Simulation summary

| formula | case | theory | remark | bond distance R(Rh–H) [Å] | minimum Rh–Rh bond length [Å] | largest bonded Rh–Rh distance [Å] | d(Rh–S_ads) [Å] |
|---|---|---|---|---|---|---|---|
| bare Rh(111) | surface Rh atom (bonded to H and 9 Rh, and to S of the adsorbate; 0.1 Å above the adsorbate-free surface's top heavy atom) beside reacted MeSH (split into CH3S (on Rh) and H (on Rh)), coverage 1.01 per nm² | r2SCAN+rVV10 | other products may be lower | 1.81 | 2.68 | 2.80 | 2.22 |